First-principles data

CoFe4Mn (P3m1, trigonal), (11-20)-oriented surface, 4.9 Å film by DFT (PBEsol) (remark: doubtful: the cells may differ in a second way, such as a distortion that only some of them made, so their differences needn't come from the stated change) -> near-Fermi-level density of states (DOS, window half-width ≈ 0.2 eV) 1.102 states/eV per atom, spin polarisation near the Fermi level -25.07 %, largest single-site spin moment (m_max) 2.916 μB
CuGaSe3Zn (Cm, monoclinic), (010)-oriented surface, 7.9 Å film by HISS -> electron affinity 3.5 eV